First-principles data

[G₀W₀@r2SCAN (without spin-orbit coupling, for such light atoms)] MgCaSi (Pnma): theoretical direct bandgap Eg,dir (G0W0 with SOC) = 0.57 eV, theoretical energy difference between the lowest direct and fundamental quasiparticle gaps (G₀W₀ including spin–orbit coupling) = 0.07 eV
[G₀W₀@r2SCAN (with r2SCAN's spin-orbit coupling added)] BiSBr (P3m1): theoretical direct bandgap Eg,dir (G0W0 with SOC) = 1.70 eV, theoretical energy difference between the lowest direct and fundamental quasiparticle gaps (G₀W₀ including spin–orbit coupling) = 0.02 eV
[G₀W₀@r2SCAN (with r2SCAN's spin-orbit coupling added)] HgIBr (P42mc): theoretical direct bandgap Eg,dir (G0W0 with SOC) = 2.41 eV, theoretical energy difference between the lowest direct and fundamental quasiparticle gaps (G₀W₀ including spin–orbit coupling) = 0.00 eV
[G₀W₀@r2SCAN (with r2SCAN's spin-orbit coupling added)] SnGaBaH (P3m1): theoretical direct bandgap Eg,dir (G0W0 with SOC) = 0.66 eV, theoretical energy difference between the lowest direct and fundamental quasiparticle gaps (G₀W₀ including spin–orbit coupling) = 0.00 eV
[G₀W₀@r2SCAN (with r2SCAN's spin-orbit coupling added)] In₂SiF₆ (P-3m1): theoretical direct bandgap Eg,dir (G0W0 with SOC) = 6.61 eV, theoretical energy difference between the lowest direct and fundamental quasiparticle gaps (G₀W₀ including spin–orbit coupling) = 0.13 eV
[G₀W₀@r2SCAN (with r2SCAN's spin-orbit coupling added)] PbF₂ (Amm2): theoretical direct bandgap Eg,dir (G0W0 with SOC) = 5.74 eV, theoretical energy difference between the lowest direct and fundamental quasiparticle gaps (G₀W₀ including spin–orbit coupling) = 0.05 eV
[G₀W₀@r2SCAN (with r2SCAN's spin-orbit coupling added)] HgIn2Se4 (I-4): theoretical direct bandgap Eg,dir (G0W0 with SOC) = 1.55 eV, theoretical energy difference between the lowest direct and fundamental quasiparticle gaps (G₀W₀ including spin–orbit coupling) = 0.00 eV
[G₀W₀@r2SCAN (with r2SCAN's spin-orbit coupling added)] SrLi₂GeO₄ (I-42m): theoretical direct bandgap Eg,dir (G0W0 with SOC) = 7.24 eV, theoretical energy difference between the lowest direct and fundamental quasiparticle gaps (G₀W₀ including spin–orbit coupling) = 0.08 eV
[G₀W₀@r2SCAN (with r2SCAN's spin-orbit coupling added)] ZrPbO₃ (Pnma): theoretical direct bandgap Eg,dir (G0W0 with SOC) = 3.71 eV, theoretical energy difference between the lowest direct and fundamental quasiparticle gaps (G₀W₀ including spin–orbit coupling) = 0.03 eV
[G₀W₀@r2SCAN (with r2SCAN's spin-orbit coupling added)] KBr3 (Pnnm): theoretical direct bandgap Eg,dir (G0W0 with SOC) = 4.79 eV, theoretical energy difference between the lowest direct and fundamental quasiparticle gaps (G₀W₀ including spin–orbit coupling) = 0.20 eV
[G₀W₀@r2SCAN (with r2SCAN's spin-orbit coupling added)] elpasolite BiNaCs₂F₆: theoretical direct bandgap Eg,dir (G0W0 with SOC) = 7.57 eV, theoretical energy difference between the lowest direct and fundamental quasiparticle gaps (G₀W₀ including spin–orbit coupling) = 0.36 eV
[G₀W₀@r2SCAN (with r2SCAN's spin-orbit coupling added)] Zn₃Ba₂As₂O₂ (I4/mmm): theoretical direct bandgap Eg,dir (G0W0 with SOC) = 1.19 eV, theoretical energy difference between the lowest direct and fundamental quasiparticle gaps (G₀W₀ including spin–orbit coupling) = 0.04 eV
[G₀W₀@r2SCAN (with r2SCAN's spin-orbit coupling added)] CaBrCl (Pca2₁): theoretical direct bandgap Eg,dir (G0W0 with SOC) = 7.07 eV, theoretical energy difference between the lowest direct and fundamental quasiparticle gaps (G₀W₀ including spin–orbit coupling) = 0.01 eV